Calculated properties

Crystal  System  Method  Remark  Shortest W-W bond distance [angstrom]  Longest W–W bond [angstrom]  Closest W–C contact distance to the adsorbate [angstrom]  Longest W–C bond length to the adsorbate [angstrom]
bare W(110)  surface W atom (bonded to 10 W, and to 2 C of the adsorbate; 0.2 Å above the adsorbate-free surface's top heavy atom) beside intact adsorbed HfCp(NMe2)3, coverage 0.88 per nm²  r²SCAN+rVV10  partly dissociated, with a bond stretched by over 18%  2.68  3.26  2.47  2.55